DFT results

beta-BiKSe2; r2SCAN+rVV10; elongation of the equilibrium shape 1.08; flatness of the equilibrium shape 1; share of the equilibrium shape on its main form of face 85 %; mean surface energy of the equilibrium shape 0.356 J/m²; formation energy of a 5 nm particle -0.834 eV per atom; sphericity of the equilibrium shape 0.85
CeNBr [P4/nmm], interstitial S atom (S_{i}); r2SCAN, against HSE06's band edges (remark: relaxed again to a c axis 13% longer than its try's); defect's donor level, below the conduction-band bottom 1.48 eV
FeV2B2 (201) [P4/mbm], slab: large; RPBE; adsorption energy of H by RPBE -0.65 eV; adsorption energy of S by RPBE -2.06 eV; adsorption energy of H less that of S by RPBE 1.41 eV
silver tetrathiophosphate [Pmn2_1], interstitial Co atom (Co_{i}); r2SCAN, against HSE06's band edges; defect's donor level, below the conduction-band bottom 1.24 eV; defect's acceptor level, above the valence-band top 2.00 eV; defect's deepest level, from the nearer band edge 1.01 eV